harmonic transition-state theory on r2SCAN+rVV10//rev-vdW-DF2 run on conversion of the SiCl3OC(CH3)(CHC(CH3)(O)) adsorbate to acetylacetonate and SiCl3 adspecies at the Ru/Si-terminated (110) surface of the CsCl-type phase of RuSi, acac: acetylacetonate (remark: the same calculation in rev-vdW-DF2 missed its lab check on barriers; a lower, chelated state may have been missed; DFT didn't follow the whole path) finished: log10(k1/s⁻¹), forward step, T = 200 °C = 5.3, log10(k1/s⁻¹), forward step, T = 300 °C = 6.6, log10(k1/s⁻¹), forward step, T = 400 °C = 7.5
HISS run on O vacancy near the interface of amorphous Al2O3 on cubic bixbyite In2O3(001), 0.0 Å into the bixbyite In2O3 from interface 1, at a site bonded to 1 Al + 2 In, Fermi level at the VBM of bixbyite In2O3, against O2 molecules (remark: one site in one model; not converged with the cell's size; not checked against measurements) finished: formation energy, charge state +2 = -1.20 eV, formation energy, charge state 0 = 4.63 eV